{"formula": "Σ33 (714)[11-2] symmetric tilt grain boundary in diamond-cubic Si", "xc": "DFT (PBEsol)", "remark": "not checked against measurements; may depend on the cell's size", "separation energy [J/m2]": 2.61}